First-principles data

Crystal & System & Method & Remark & Result \\
\hline
amorphous oxide with a metal composition of In:Ga:Zn = 4:2:3 & O atom (of those within 4 Å) whose 1s level changes most at interstitial H (charge -1) & LAK on r²SCAN geometries & such values missed their lab check; a learned potential made the glass; some sites include a lasting rearrangement of the glass; most sites probably have a lower form & ¹⁷O C_Q magnitude (mean of 23 sites) 3.33 MHz; smallest absolute ¹⁷O quadrupole coupling constant C_Q among 23 sites 1.33 MHz; maximum magnitude of the ¹⁷O quadrupolar coupling constant C_Q over 23 sites 5.21 MHz; spread (1 s.d.) in the absolute value of the nuclear quadrupole coupling constant C_Q of ¹⁷O among 23 sites 1.19 MHz \\
amorphous-phase InGaZnO$_{4}$ & O atom (of those within 4 Å) whose 1s level changes most at an O vacancy (charge +2) & r²SCAN & such values missed their lab check; a learned potential made the glass; some sites include a lasting rearrangement of the glass & site-averaged magnitude of C_Q for ¹⁷O coordinated to 1 In and 2 Zn (3 sites) 3.81 MHz \\
amorphous In-Ga mixed oxide with a molar In-to-Ga ratio of 1:2 & O atom (of those within 4 Å) whose 1s level changes most at an O vacancy (charge +2) & r²SCAN & such values missed their lab check; a learned potential made the glass; some sites include a lasting rearrangement of the glass & ¹⁷O C_Q magnitude (mean of 8 sites) 4.38 MHz; smallest absolute ¹⁷O quadrupole coupling constant C_Q among 8 sites 0.58 MHz; maximum magnitude of the ¹⁷O quadrupolar coupling constant C_Q over 8 sites 6.73 MHz; spread (1 s.d.) in the absolute value of the nuclear quadrupole coupling constant C_Q of ¹⁷O among 8 sites 2.30 MHz; site-averaged magnitude of C_Q for ¹⁷O coordinated to 2 In and 2 Ga (3 sites) 1.86 MHz; site-averaged magnitude of C_Q for ¹⁷O coordinated to 1 In and 2 Ga (3 sites) 5.65 MHz \\
amorphous oxide with a metal composition of In:Ga:Zn = 5:1:6 & O atom (of those within 4 Å) whose 1s level changes most at an O vacancy holding one H (charge +1) & LAK on r²SCAN geometries & such values missed their lab check; a learned potential made the glass; some sites include a lasting rearrangement of the glass & ¹⁷O C_Q magnitude (mean of 12 sites) 2.80 MHz; smallest absolute ¹⁷O quadrupole coupling constant C_Q among 12 sites 1.51 MHz; maximum magnitude of the ¹⁷O quadrupolar coupling constant C_Q over 12 sites 4.95 MHz; spread (1 s.d.) in the absolute value of the nuclear quadrupole coupling constant C_Q of ¹⁷O among 12 sites 1.06 MHz \\
amorphous In-Zn mixed oxide with a molar In-to-Zn ratio of 2:1 & hydroxyl's O at interstitial H (charge -1; with two electrons trapped on metals) & HSE06 on r²SCAN geometries & such values missed their lab check; a learned potential made the glass; most sites may ionize in a larger cell; some sites aren't minima in HSE06; most sites include a lasting rearrangement of the glass; most sites are probably less stable than at charge +1 & ¹⁷O C_Q magnitude (mean of 8 sites) 5.38 MHz; smallest absolute ¹⁷O quadrupole coupling constant C_Q among 8 sites 4.54 MHz; maximum magnitude of the ¹⁷O quadrupolar coupling constant C_Q over 8 sites 6.48 MHz; spread (1 s.d.) in the absolute value of the nuclear quadrupole coupling constant C_Q of ¹⁷O among 8 sites 0.80 MHz \\
amorphous In-Ga mixed oxide with a molar In-to-Ga ratio of 3:1 & O atom (of those within 4 Å) whose 1s level changes most at interstitial H (charge -1) & LAK on r²SCAN geometries & such values missed their lab check; a learned potential made the glass; some sites aren't minima in HSE06; some sites include a lasting rearrangement of the glass; most sites probably have a lower form & ¹⁷O C_Q magnitude (mean of 16 sites) 4.02 MHz; smallest absolute ¹⁷O quadrupole coupling constant C_Q among 16 sites 2.14 MHz; maximum magnitude of the ¹⁷O quadrupolar coupling constant C_Q over 16 sites 5.97 MHz; spread (1 s.d.) in the absolute value of the nuclear quadrupole coupling constant C_Q of ¹⁷O among 16 sites 1.27 MHz; site-averaged magnitude of C_Q for ¹⁷O coordinated to 2 In and 1 Ga (5 sites) 4.75 MHz; size of the quadrupole coupling C_Q of ¹⁷O (mean over the 3 sites where it's bonded to 3 In) 4.72 MHz \\
amorphous oxide with a metal composition of In:Ga:Zn = 1:1:4 & hydroxyl's O at interstitial H (charge -1; with two electrons trapped on metals) & HSE06 on r²SCAN geometries & such values missed their lab check; a learned potential made the glass; most sites may ionize in a larger cell; some sites aren't minima in HSE06; some sites include a lasting rearrangement of the glass; most sites are probably less stable than at charge +1 & ¹⁷O C_Q magnitude (mean of 16 sites) 5.39 MHz; smallest absolute ¹⁷O quadrupole coupling constant C_Q among 16 sites 3.43 MHz; maximum magnitude of the ¹⁷O quadrupolar coupling constant C_Q over 16 sites 6.84 MHz; spread (1 s.d.) in the absolute value of the nuclear quadrupole coupling constant C_Q of ¹⁷O among 16 sites 0.88 MHz \\
amorphous oxide with a metal composition of In:Ga:Zn = 1:1:2 & hydroxyl's O at interstitial H (charge +1) & HSE06 on r²SCAN geometries & such values missed their lab check; a learned potential made the glass; some sites include a lasting rearrangement of the glass & ¹⁷O C_Q magnitude (mean of 23 sites) 5.71 MHz; smallest absolute ¹⁷O quadrupole coupling constant C_Q among 23 sites 2.65 MHz; maximum magnitude of the ¹⁷O quadrupolar coupling constant C_Q over 23 sites 7.83 MHz; spread (1 s.d.) in the absolute value of the nuclear quadrupole coupling constant C_Q of ¹⁷O among 23 sites 1.24 MHz; site-averaged magnitude of C_Q for ¹⁷O coordinated to 1 Ga and 1 Zn (4 sites) 6.18 MHz; site-averaged magnitude of C_Q for ¹⁷O coordinated to 2 In and 1 Zn (5 sites) 5.27 MHz \\
amorphous Ga-Zn mixed oxide with a molar Ga-to-Zn ratio of 2:1 & O atom (of those within 4 Å) whose 1s level changes most at interstitial H (charge -1) & LAK on r²SCAN geometries & such values missed their lab check; a learned potential made the glass; most sites include a lasting rearrangement of the glass; most sites probably have a lower form & ¹⁷O C_Q magnitude (mean of 6 sites) 4.01 MHz; smallest absolute ¹⁷O quadrupole coupling constant C_Q among 6 sites 2.85 MHz; maximum magnitude of the ¹⁷O quadrupolar coupling constant C_Q over 6 sites 4.93 MHz; spread (1 s.d.) in the absolute value of the nuclear quadrupole coupling constant C_Q of ¹⁷O among 6 sites 0.94 MHz \\
amorphous Ga-Zn mixed oxide with a molar Ga-to-Zn ratio of 1:5 & O atom (of those within 4 Å) whose 1s level changes most at an O vacancy (charge 0) & HSE06 on r²SCAN geometries & such values missed their lab check; a learned potential made the glass & ¹⁷O C_Q magnitude (mean of 8 sites) 3.67 MHz; smallest absolute ¹⁷O quadrupole coupling constant C_Q among 8 sites 2.15 MHz; maximum magnitude of the ¹⁷O quadrupolar coupling constant C_Q over 8 sites 4.74 MHz; spread (1 s.d.) in the absolute value of the nuclear quadrupole coupling constant C_Q of ¹⁷O among 8 sites 0.80 MHz \\
amorphous Ga2O3 & hydroxyl's O at interstitial H (charge +1) & LAK on r²SCAN geometries & such values missed their lab check; a learned potential made the glass; some sites include a lasting rearrangement of the glass & ¹⁷O C_Q magnitude (mean of 16 sites) 6.10 MHz; smallest absolute ¹⁷O quadrupole coupling constant C_Q among 16 sites 3.43 MHz; maximum magnitude of the ¹⁷O quadrupolar coupling constant C_Q over 16 sites 7.58 MHz; spread (1 s.d.) in the absolute value of the nuclear quadrupole coupling constant C_Q of ¹⁷O among 16 sites 1.01 MHz \\
amorphous In-Ga-Zn oxide (In:Ga:Zn = 1:2:1) & O atom (of those within 4 Å) whose 1s level changes most at an O vacancy holding one H (charge -1; with two electrons trapped on metals) & HSE06 on r²SCAN geometries & such values missed their lab check; a learned potential made the glass; some sites may ionize in a larger cell; some sites aren't minima in HSE06; some sites include a lasting rearrangement of the glass; most sites are probably less stable than at charge +1 & ¹⁷O C_Q magnitude (mean of 12 sites) 4.23 MHz; smallest absolute ¹⁷O quadrupole coupling constant C_Q among 12 sites 2.05 MHz; maximum magnitude of the ¹⁷O quadrupolar coupling constant C_Q over 12 sites 5.92 MHz; spread (1 s.d.) in the absolute value of the nuclear quadrupole coupling constant C_Q of ¹⁷O among 12 sites 1.18 MHz \\